Simulation summary

Calculations on rock-salt HLi with SCAN yield a νH of 0.072, a longitudinal acoustic velocity (polycrystalline average) of 10.74 km s⁻¹, a vt (polycrystal) of 7.295 km s⁻¹ and a ΘD (elastic) of 1179 K. In the lab, it shows a Poisson's ratio of 0.086 (polycrystal, 298 K, 6Li isotope, ultrasound), a longitudinal speed of sound of 10.15 km/s (polycrystal, 298 K, 7Li isotope, Voigt average of single-crystal constants, ultrasound), a transverse speed of sound of 7.18 km/s (polycrystal, 298 K, 6Li isotope, ultrasound) and a Debye temperature of 936 K (0 to 298 K, calorimetric, average over temperature range).
Calculations on rhombohedral HgSeTeZn (R3m) ((10-10) in-plane biaxial strain of -3%) with PET-MAD-S 1.6 (machine-learned potential) yield a strain energy of 12.97 meV/atom and a mean in-plane stress σ∥ (positive = tensile) of -2.462 GPa.
With DFT-PBE, we obtain for tetragonal BaHf2O6Pb (P4/mmm) ((001) in-plane biaxial strain of -1.6%) a computed band-gap energy of 3.50 eV.
With DFT-PBEsol, we obtain for double perovskite Ba2NbO6Sc ((001) in-plane biaxial strain of +1.6%) a static k value of 80.1. Measurements on unstrained Ba2NbO6Sc (phase not stated) find a static permittivity of 35.7 (ceramic, microwave).
With DFT-r2SCAN, we obtain for orthorhombic Ba2O9SrTi3 (Cmmm) (under an applied pressure of 20 GPa) a unit-cell parameter a of 5.453 angstrom, a unit-cell edge length b of 16.34 angstrom, a c-axis lattice parameter of 3.852 angstrom, a mass per unit volume of 6.289 g/cc, a mean nearest-neighbour (NN) spacing of 2.080 angstrom and a minimum distance from Sr to its nearest neighbors of 2.669 angstrom.
Calculations on Cs4HfZrI12 (R-3m) (+1% biaxial strain in the (10-10) plane) with PET-OMat-S (machine-learned potential) yield an average volume per atom of 48.9 Å³/atom.
Calculations on orthorhombic Ge3SSe2SnTe (Pmm2) with PET-OMat-S (machine-learned potential) yield a formation energy of -0.22 eV atom⁻¹.
Calculations on Bi2RuFeO6 (R3) (+1.2% biaxial strain in the (0001) plane) with DFT-PBE (remark: not the ground state) yield a unit-cell parameter a of 5.731 angstrom, a c-axis lattice parameter of 13.61 angstrom, a mass per unit volume of 8.632 g/cc, a mean nearest-neighbour (NN) spacing of 2.094 angstrom, a minimum distance from Fe to its nearest neighbors of 1.990 angstrom and a d_max from Fe to its first coordination shell of 2.193 angstrom.